First-principles data

According to EDIP (force field), open-framework Si (Si24) ((010) biaxial strain, ε = +0.5%) has a softest optical mode frequency at q = 0 (negative if unstable) of 19.44 cm-1.
At the rMS-RPBEl level, tetragonal MgTi2Sn in P4/mmm, No. 123 shows a cell volume per atom of 18.9 Å³ per atom.
At the DFT (PBEsol) level, orthorhombic InGaSb2 in Pmm2, No. 25 shows a softest optical mode frequency at q = 0 (negative if unstable) of 30.96 cm-1.
At the PET-OMat-S (machine-learned potential) level, hexagonal ScPt2In in P63/mmc, No. 194 (remark: without LO-TO splitting) shows a highest phonon wavenumber at q = 0 (without LO–TO splitting) of 214 cm-1.
At the HSEsol+SOC level, orthorhombic TaSi in Pnma, No. 62 (-0.5% uniaxial deformation along [001]) shows a cell volume per atom of 14.8 Å³ per atom.
According to rVV10, 1T-HfSe2 in P-3m1 (-0.8% uniaxial strain along [1-100]) (remark: without LO-TO splitting) has a highest phonon wavenumber at q = 0 (without LO–TO splitting) of 208 cm-1.
At the DFT (PBEsol) level, tetragonal SrCuO2 (under +6.75% shear between [110] and [001]) shows a softest optical mode frequency at q = 0 (negative if unstable) of 132.0 cm-1.
According to PET-OMat-S (machine-learned potential), monoclinic MgCu2SnSSe3 in Cm, No. 8 has a formation energy from the elements of -0.54 eV atom⁻¹.